Simulation summary

At the r2SCAN with HSE06 band edges level, a rhenium substitutional on zinc in MgZn3Se4 (space group P-43m) (ordered alloy, Δμ_Re = 0 eV and Δμ_Zn = 0 eV relative to the elemental phases) (remark: not checked against measurements) shows a formation energy at the VBM for charge state +2 of 2.33 eV, a formation energy at the VBM for charge state +1 of 3.15 eV, a formation energy at the VBM for charge state -1 of 7.46 eV, a formation energy at the VBM for charge state -2 of 10.70 eV and a formation energy ΔEf with the Fermi level at the center of the bandgap of 4.47 eV.

At the r2SCAN with HSE06 band edges level, the titanium interstitial in InAlP2 (space group P-4m2) (dopant-favourable growth limit, μ_Ti − μ_Ti(elemental) = -1.89 eV) (remark: a lower state may be missing; an unsure finite-size correction; not checked against measurements) shows a formation energy at the VBM for charge state +4 of 0.55 eV and a formation energy at the VBM for charge state +3 of 0.76 eV.

According to r2SCAN with HSE06 band edges, a hafnium substitutional on zinc in MgZn7Se8 (space group F-43m) (ordered alloy, Wyckoff position 4b coordinated by 4 Se atoms at 2.47 Å on average, in the growth limit that minimizes the defect formation energy, with Hf and Zn chemical potentials of -1.25 and 0 eV referenced to the pure elements) (remark: a lower state may be missing; not checked against measurements) has a formation energy at the VBM for charge state +2 of -1.31 eV and a formation energy ΔEf with the Fermi level at the center of the bandgap of 1.19 eV.

According to r2SCAN with HSE06 band edges, vanadium (V, which isn't a vacancy) on Sc's site in ScAl7N8 (space group Cm) (an ordered alloy, in the growth that favours it most, with chemical potentials relative to the elements of -0.57 eV for V and -2.23 eV for Sc) (remark: the host itself is unstable; the chemical potentials are unsure; not checked against measurements) has a formation energy at the VBM for charge state +2 of -4.76 eV, a formation energy at the VBM for charge state +1 of -2.73 eV, a formation energy at the VBM for charge state 0 of 0.14 eV, a formation energy at the VBM for charge state -1 of 5.17 eV, a formation energy at the VBM for charge state -2 of 10.84 eV and a formation energy ΔEf with the Fermi level at the center of the bandgap of -0.06 eV.

According to r2SCAN+rVV10 with HSE06 band edges, interstitial Ru in Ge4SeS3 (space group P-1) (an ordered alloy, in the growth that favours it most, with chemical potentials relative to the elements of -1.02 eV for Ru) (remark: a lower state may be missing; an unsure finite-size correction; not checked against measurements) has a formation energy at the VBM for charge state +4 of 1.51 eV.

At the r2SCAN with HSE06 band edges level, Pb on Al's site in zinc-blende AlP (space group F-43m) (in the growth that favours it most, with chemical potentials relative to the elements of -0.04 eV for Pb and -1.44 eV for Al) (remark: not checked against measurements) shows a formation energy at the VBM for charge state +1 of -0.36 eV, a formation energy at the VBM for charge state -1 of 3.93 eV and a formation energy ΔEf with the Fermi level at the center of the bandgap of 0.78 eV.

According to r2SCAN with HSE06 band edges, a cobalt substitutional on germanium in α-quartz GeO2 (space group P3121) (dopant-favourable growth limit, (Δμ_Co, Δμ_Ge) = (-1.77, -3.08) eV with respect to the elements) (remark: not converged with the cell's size; not checked against measurements) has a formation energy at the VBM for charge state +2 of 0.93 eV.

According to r2SCAN+rVV10 with HSE06 band edges, interstitial Cr in GaAlSb2 (space group P-4m2) (an ordered alloy, in the growth that favours it most, with chemical potentials relative to the elements of -0.13 eV for Cr) (remark: a lower state may be missing; not converged with the cell's size; not checked against measurements) has a formation energy at the VBM for charge state +2 of 1.10 eV.

According to r2SCAN with HSE06 band edges, Pd on Ta's site in Ta3N5 (space group Cmcm) (on the 4c site with 6 N neighbours at a mean 2.08 Å, with chemical potentials relative to the elements of -0.16 eV for Pd and -1.68 eV for Ta) (remark: not checked against measurements) has a formation energy at the VBM for charge state +3 of 2.42 eV, a formation energy at the VBM for charge state +2 of 3.68 eV, a formation energy at the VBM for charge state +1 of 5.33 eV and a formation energy at the VBM for charge state -4 of 12.68 eV.

According to r2SCAN+rVV10 with HSE06 band edges + a hydrogenic model with r2SCAN's band mass, Cd on In's site in zinc-blende InSb (space group F-43m) (in the growth that favours it most, with chemical potentials relative to the elements of -0.16 eV for Cd and -0.41 eV for In) (remark: an unsure finite-size correction; not checked against measurements) has a formation energy at the VBM for charge state 0 of 0.56 eV.

According to r2SCAN with HSE06 band edges, the palladium interstitial in rhombohedral perovskite LaAlO3 (dopant-favourable growth limit, μ_Pd − μ_Pd(elemental) = 0 eV) (remark: a lower state may be missing; an unsure finite-size correction; not checked against measurements) has a formation energy at the VBM for charge state +4 of 2.33 eV.

According to HSE06, an iron substitutional on scandium in C-type Sc2O3 (at the 8a Wyckoff position, CN = 6 (O), d_avg = 2.12 Å, Δμi = 0 for all exchanged species, referenced to the pure elements) (remark: a hybrid suits this metal reservoir poorly; not checked against measurements) has a formation energy at the VBM for charge state -1 of 8.71 eV.

According to r2SCAN+rVV10 with HSE06 band edges, the zinc interstitial in Bi3SbTe6 (space group R-3m) (ordered alloy, under the most favorable growth conditions for the defect, Δμ_Zn = -0.85 eV relative to the elemental phase) (remark: a lower state may be missing; not checked against measurements) has a formation energy at the VBM for charge state +2 of 0.25 eV, a formation energy at the VBM for charge state 0 of 1.23 eV and a formation energy ΔEf with the Fermi level at the center of the bandgap of 0.95 eV.

According to r2SCAN with HSE06 band edges, a chromium substitutional on silicon in Si2CN4 (space group Aea2) (at chemical potentials of -1.75 eV (Cr) and -2.98 eV (Si) with respect to the elemental reference phases) (remark: the host itself is unstable; the chemical potentials are unsure; not checked against measurements) has a formation energy at the VBM for charge state +2 of 0.30 eV, a formation energy at the VBM for charge state +1 of 0.44 eV, a formation energy at the VBM for charge state 0 of 1.57 eV, a formation energy at the VBM for charge state -1 of 4.54 eV, a formation energy at the VBM for charge state -2 of 9.12 eV and a formation energy ΔEf with the Fermi level at the center of the bandgap of 1.57 eV.

At the r2SCAN+rVV10 with HSE06 band edges level, a boron substitutional on sulfur in galena (PbS) (space group Fm-3m) (dopant-favourable growth limit, (Δμ_B, Δμ_S) = (-0.15, -1.34) eV with respect to the elements) (remark: not checked against measurements) shows a formation energy at the VBM for charge state +3 of 2.26 eV, a formation energy at the VBM for charge state +2 of 2.91 eV, a formation energy at the VBM for charge state -1 of 4.48 eV, a formation energy at the VBM for charge state -2 of 4.72 eV and a formation energy at the VBM for charge state -3 of 5.02 eV.

According to r2SCAN with HSE06 band edges, interstitial K in HfZrO4 (space group P-1) (an ordered alloy, in the growth that favours it most, with chemical potentials relative to the elements of -0.03 eV for K) (remark: a lower state may be missing; not checked against measurements) has a formation energy at the VBM for charge state +1 of 1.35 eV, a formation energy at the VBM for charge state 0 of 6.03 eV and a formation energy ΔEf with the Fermi level at the center of the bandgap of 4.04 eV.

According to r2SCAN+rVV10 with HSE06 band edges, B on Se's site in GeAsSe (space group Pnna) (in the growth that favours it most, with chemical potentials relative to the elements of -0.23 eV for B and -0.5 eV for Se) (remark: not checked against measurements) has a formation energy at the VBM for charge state +3 of 2.33 eV, a formation energy at the VBM for charge state +2 of 2.55 eV and a formation energy at the VBM for charge state +1 of 1.91 eV.

At the r2SCAN with HSE06 band edges level, a lithium substitutional on indium in InAl3P4 (space group P-43m) (ordered alloy, under the most favorable growth conditions for the defect, Δμ_Li = -1.19 eV and Δμ_In = -0.64 eV relative to the elemental phases) (remark: the defect may not keep this charge in a larger cell; not checked against measurements) shows a formation energy at the VBM for charge state +2 of 3.50 eV.

At the HSE06 level, a nickel substitutional on tantalum in ferroelectric LiTaO3 (using elemental reference phases for the atomic chemical potentials) (remark: a hybrid suits this metal reservoir poorly; not checked against measurements) shows a formation energy at the VBM for charge state -2 of 14.26 eV and a formation energy at the VBM for charge state -3 of 16.17 eV.

According to r2SCAN with HSE06 band edges, a tantalum substitutional on aluminum in Ga3AlP4 (space group P-43m) (ordered alloy, under the most favorable growth conditions for the defect, Δμ_Ta = -1.85 eV and Δμ_Al = -1.29 eV relative to the elemental phases) (remark: the defect may not keep this charge in a larger cell; not checked against measurements) has a formation energy at the VBM for charge state -2 of 7.71 eV.

According to HSE06, the chromium interstitial in Pb2ZrTiO6 (space group R3m) (using elemental reference phases for the atomic chemical potentials) (remark: a lower state may be missing; an unsure finite-size correction; a hybrid suits this metal reservoir poorly; not checked against measurements) has a formation energy at the VBM for charge state +5 of -7.17 eV.

According to r2SCAN with HSE06 band edges, the manganese interstitial in bixbyite Y2O3 (dopant-favourable growth limit, μ_Mn − μ_Mn(elemental) = 0 eV) (remark: a lower state may be missing; an unsure finite-size correction; not checked against measurements) has a formation energy at the VBM for charge state +5 of -6.46 eV, a formation energy at the VBM for charge state +4 of -7.37 eV and a formation energy at the VBM for charge state +3 of -5.98 eV.